DFT results

MnTi(BO3)2 [No. 148] / r2SCAN+U / formation energy per atom -2.76 eV/atom
CoTiF6 [No. 148] / r2SCAN+U / formation energy per atom -3.17 eV/atom
Cu3AsO4 [No. 121] / DFT-r2SCAN / formation energy per atom -0.72 eV/atom
BaC2S2O6F6 [No. 15] / r2SCAN+rVV10 / formation energy per atom -1.90 eV/atom
Sr2SmCu2NbO8 [No. 140] / DFT-r2SCAN / formation energy per atom -2.61 eV/atom
SiAsSe [Pnna] / r2SCAN+rVV10 / formation energy per atom -0.31 eV/atom
C6O3N6 [No. 176] / r2SCAN+rVV10 / formation energy per atom 0.07 eV/atom
T-YNbO4 / DFT-r2SCAN / formation energy per atom -3.46 eV/atom